We ran r2SCAN molecular dynamics on the recoil ejection of Cu from the surface of pristine Cu(111) after an uptake of 27.3 H atoms nm⁻² (kick along the outward normal to the Cu atom, which has 9 Cu-Cu and 4 Cu-H bonds to the surface and lies 0.98 Å below the highest atom, 0.66 nm² cell at 0 K) (remark: not checked against measurements) and found that its estimated outward kinetic energy of the ejected CuH2 after a recoil of 7.042 eV is 1.71 eV.